Calculated properties

2D GeSe (monolayer, SnS prototype), at +2% strain along the armchair axis with the other axis held, in a form that is relaxed from a start with the two planes slid opposite ways, and the metals close together between the chalcogens, on the polar form's lattice
functional: DFT-r2SCAN
remark: not checked against measurements
energy relative to the polar phase: -15.83 meV per 4-atom cell

amorphous oxide with a metal composition of In:Ga:Zn = 5:1:6, O atom (bonded to 2 In and 2 Zn; 3.10 Å from the defect) at an O vacancy holding one H (charge +1; as H on metal; the missing O was bonded to 2 In and 2 Zn; nearest metals Zn at 2.0 Å, In at 2.1 Å, In at 2.1 Å, Ga at 3.7 Å and Ga at 3.7 Å)
functional: DFT-r2SCAN
remark: such values missed their lab check; a learned potential made the glass; includes a lasting rearrangement of the glass
nuclear quadrupole coupling constant C_Q of ¹⁷O: 2.14 MHz
η_Q: 0.21

WOCl4* dissociation into WCl4* and O* on the Si-terminated (112) surface of tetragonal WSi2 with 5.6 preadsorbed I atoms per nm², surface cell area 1.24 nm²
functional: harmonic transition-state theory on r2SCAN+rVV10//rev-vdW-DF2
remark: the same calculation in rev-vdW-DF2 missed its lab check on clean surfaces' barriers; the surface itself rearranges; the layer rearranges into a higher form than its reference, and a lower one may exist; the layer has a lower arrangement that the search missed; the barrier may be too high, as the path starts above the reactants' lowest state; may include a further rebuilding of the surface; may be too fast, as any rise to the separated fragments isn't counted
log10 k_fwd (s⁻¹) at 200 °C: -2.5
log10 k_fwd (s⁻¹) at 300 °C: 0.1
log10 k_fwd (s⁻¹) at 400 °C: 2.0

Al (Fm-3m), randomly placed S atoms on Al sites, 12.0 per 100 lattice sites, atoms at rest, averaged over directions
functional: PBEsol + Kubo-Greenwood
remark: the lattice partly rebuilt itself on relaxing; a cell changed shape, which a film might not allow
residual electrical resistivity: 49.3 micro-ohm cm
residual resistivity per unit defect concentration: 4.1 μΩ cm per % of sites

single Rh adatom on α-cristobalite SiO2(101) with 4.9 NH2 per nm², prior to any reaction with the substrate
functional: rev-vdW-DF2
remark: the same calculation in r2SCAN+rVV10 missed its lab check; the surface is metastable, as it has a lower form
energy released on adsorbing a free atom from vacuum (positive if exothermic): 2.47 eV

gaseous CoCl2(thf), name: dichloro(tetrahydrofuran)cobalt
functional: ωB97M-V without VV10//ωB97X-D3(BJ)
remark: not checked against measurements
electronic contribution to the mean static polarizability: 15.7 Å3

grain boundary diffusion of O along the Σ5 (310)[001] symmetric tilt grain boundary in fcc Au
functional: DFT-r2SCAN
remark: this method missed its lab check
oxygen interstitial migration energy in the [001] direction: 0.32 eV
oxygen interstitial migration energy in the [1-30] direction: 0.58 eV

amorphous indium gallium oxide with an atomic In:Ga ratio of 1:2, O atom (bonded to 3 Ga; 3.05 Å from the defect) at an O vacancy with one H 3.4 Å away (charge +1; as H on metal; the missing O was bonded to 1 In and 3 Ga; the metals nearest to the vacant site are Ga at 1.8 Å, Ga at 2.0 Å, Ga at 2.2 Å, In at 2.7 Å and Ga at 3.3 Å)
functional: HSE06 on r2SCAN geometries
remark: such values missed their lab check; a learned potential made the glass
nuclear quadrupole coupling constant C_Q of ¹⁷O: 5.41 MHz

the reaction SiH3CH3* → CH3* + SiH3* on Si-terminated IrSi(011) (axes b < a < c) precovered with 7.6 Si per nm², 1.57 nm² cell
functional: r2SCAN+rVV10//rev-vdW-DF2
remark: the same calculation in rev-vdW-DF2 missed its lab check on clean surfaces' barriers; the surface itself rearranges; it binds differently on the clean surface
ΔE_a,app (covered − clean), with gas-phase reference states: 0.05 eV

a shorted capacitor of polar (Pca21) Hf0.5Zr0.5O2 (001) between Ti-ended TiN(111) electrodes, 8 cation planes thick, ordered alloy, rock-salt TiN strained to fit the film, abrupt single-domain model, polarization counted from cubic fluorite, with Sc in place of all the outermost cations and 1/2 O removed for each outermost cation at its top interface, polarized toward the top interface
functional: r2SCAN+rVV10
remark: not checked against measurements; the film became distorted at an interface
P_z(film center)/P_z(bulk): 89 %

wurtzite AlN (P6_3mc), S incorporated on the N sublattice paired with Li incorporated on the Al sublattice (S(N)–Li(Al)), lowest formation energy configuration for each q
functional: DFT-HSE06
remark: not checked against measurements
(0/-1) charge transition level above the VBM at -1.5% hydrostatic volume change: 1.304 eV
(0/-1) charge transition level above the VBM at +1.5% hydrostatic volume change: 1.311 eV
(0/-1) charge transition level above the VBM at -2% biaxial strain in the (001) plane: 1.396 eV
(0/-1) charge transition level above the VBM at +2% biaxial strain in the (001) plane: 1.188 eV
defect level E(0/-1) − E_v in the most stable orientation, uniaxially stressed along [100] to -1% strain: 1.329 eV
defect level E(0/-1) − E_v in the most stable orientation, uniaxially stressed along [100] to +1% strain: 1.286 eV

Ge(100)-(2×1) with the dangling bond of every dimer atom saturated by one H, Si atom (in SiH3; bonded to 3 H, and to Ge of the surface) of the adsorbed product of the step Ge-H* + SiH3(NiPr2) → Ge-SiH3* + HNiPr2, adsorbate coverage of 0.78 per nm²
functional: r2SCAN on r2SCAN+rVV10 geometries
remark: the product may have lower forms
ground-state partial charge on Si from Bader analysis: 2.08 e
Q_Bader of Si (final state, incl. core-hole charge): 1.08 e
adsorbate Bader electron gain in the core-hole state (overstates charge transfer): 0.79

oxygen vacancy with incorporated nitrogen near the interface between amorphous HfO2 and the amorphous SiO2 beneath it, in the amorphous HfO2, 1.2 Å away from interface 1
functional: HISS
remark: one site in one model; a nearby site is lower; a lower state of another sort isn't counted; a lower structure may be missing; the passivant doesn't stay bonded at the defect; includes a wider rearrangement of the stack; an unsure charge correction; not checked against measurements
binding energy E_b referenced to an isolated N atom, positive for a bound state, for the Fermi level at the valence band maximum of amorphous HfO2: 8.90 eV

amorphous gallium zinc oxide with an atomic Ga:Zn ratio of 1:2, O atom (bonded to 1 Ga and 2 Zn; 3.93 Å from the defect) at an O vacancy holding one H (charge -1; as H on metal; the missing O was bonded to 1 Ga and 3 Zn; nearest metals Ga at 1.8 Å, Zn at 2.1 Å, Zn at 2.2 Å, Zn at 2.8 Å and Zn at 3.2 Å)
functional: LAK on r2SCAN geometries
remark: such values missed their lab check; a learned potential made the glass; metals trap two of the electrons, and in HSE06 such forms are almost never as stable as charge +1
nuclear quadrupole coupling constant C_Q of ¹⁷O: 3.58 MHz

the reaction Si2H6* → SiH3SiH2* + H* on Ni-terminated δ-Ni2Si(100) (axes b < a < c) precovered with 5.7 Cl per nm², 1.05 nm² cell
functional: harmonic transition-state theory on r2SCAN+rVV10//rev-vdW-DF2
remark: the same calculation in rev-vdW-DF2 missed its lab check on clean surfaces' barriers; the layer rearranges into a higher form than its reference, and a lower one may exist; an adsorbate has partly split; the barrier may be too high, as the path starts above the reactants' lowest state; the saddle has no imaginary mode on a rigid slab
300 °C reverse rate constant per site at unit coverages, log10(k/s⁻¹): 3.6

cubic Sc2O3 (Ia-3), F on O's site next to N on O's site, in its lowest form at each charge
functional: DD-r2SCAN
remark: the supercell may bias an open shell's anisotropy; not checked against measurements
lowest principal value of the defect elastic dipole, q = +1, Fermi energy at the valence-band maximum (expansion positive): 2.8 eV
P_2 (principal elastic dipole components ordered P_1 ≤ P_2 ≤ P_3, positive = expansive), q = +1, E_F = E_VBM: 3.8 eV
P_1 in the +1 charge state for E_F = E_v (elastic dipole principal values ordered P_1 ≥ P_2 ≥ P_3, positive for dilatation of the crystal): 6.1 eV

[Ce(O2)(H2O)7]2+ cation in aqueous media, tricapped trigonal prismatic, singlet, ligand bound by 2 O; ligand, in any protonation state: peroxide
functional: B3LYP-D4/C-PCM with 12 explicit outer waters
mean cerium–ligand oxygen bond length: 2.172 Å
d_avg(Ce–OH₂): 2.547 Å
no. of H-bonds donated to outer H₂O: 12
number of HOH···solute hydrogen bonds from the outer waters: 3

pre-reaction complex of the gas-phase protonolysis Nb(N(CH3)2)5 + HCOOH → Nb(N(CH3)2)4(HCOO) + HN(CH3)2, calculated as a singlet
functional: ωB97M-V//ωB97X-D3(BJ)
remark: not checked against measurements
enthalpy minus the summed enthalpies of the isolated reactants, all at 298 K: -40.7 kJ mol⁻¹

aqueous [Ce(NO3)(H2O)7]²⁺, capped square antiprismatic, doublet, ligand bound by 2 O; ligand, in any protonation state: nitrate
functional: B3LYP-D4/C-PCM with no outer waters
largest harmonic vibrational wave number ν̃: 3838 cm^-1

shorted capacitor of wurtzite Al0.67Sc0.33N (0001) on Al(111) and under Ru(0001), 8 cation planes thick, ordered alloy with zigzag chains of the rarer cation, fcc Al and hcp Ru strained to fit the film, abrupt single-domain model
functional: TASK on r2SCAN+rVV10 geometries
remark: not checked against measurements; an electrode reconstructed; such voltages were far off in lab checks, mostly with the wrong sign
built-in voltage V_bi (top minus bottom electron barrier, D = 0): 0.54 V

an O vacancy near the interface of SiO2 on Si(001) (model 3), 5.7 Å into the amorphous SiO2 from interface 1, total charge 0, reaction: Si-Si + NH3 → Si-NH2 + H-Si
functional: r2SCAN+rVV10
remark: one path at one site in one model; an end point may not be fully relaxed; may include a change elsewhere in the stack; more than one step, with one saddle converged; not checked against measurements
reverse activation energy: 2.20 eV

gas-phase dissociative electron attachment e⁻ + YCp2(SH) → YCp(SH) + Cp⁻
functional: PBE0-D3(BJ)//ωB97X-D3(BJ)
remark: not checked against measurements
0 K thermochemical limit for the reaction: 2.81 eV

Ta2O5 glass, reaction Ta-O + CH3OH → Ta-OCH3 + H-O of one molecule with one Ta-O bond, single site chosen for a low-energy TS and product: bond length 1.97 Å, Ta under attack bound to 6 O, departing O bound to 2 Ta with a bond angle of 171°
functional: transition-state theory on r2SCAN+rVV10
remark: not checked against measurements; a learned potential made the glass; other bonds change too; the search is unsure in glasses with a metal; the attacked bond doesn't fully break; no tunnelling or back reaction
log10 of the rate constant in s⁻¹ from the pre-reaction complex at 400 °C: 10.9
log₁₀ of the pseudo-first-order rate constant per bond in s⁻¹, in equilibrium with gas at 1 bar and 400 °C: 2.6
log10 of the rate constant in s⁻¹ from the pre-reaction complex at 900 °C: 12.0
log₁₀ of the pseudo-first-order rate constant per bond in s⁻¹, in equilibrium with gas at 1 bar and 900 °C: 3.0

Mg at the Σ5 (310)[001] symmetric tilt grain boundary in bcc W, substituting on the most compressed W site, one solute atom per 0.79 nm²
functional: DFT-r2SCAN
remark: this method missed its lab check
E_seg vs. substitutional solute in bulk W (E_seg < 0: segregation favored): 0.17 eV